Simulation summary

crystal	symmetry	system	theory	result
YAu3	Pmmn, orthorhombic	-	r2SCAN	DOS near EF (about ±0.2 eV) 0.321 states/eV per atom
MoO2Cl2	Cc, monoclinic	neutral native Mo interstitial (Mo_i), 30-atom cell	r2SCAN	net spin magnetization integrated over the cell 2 μ_B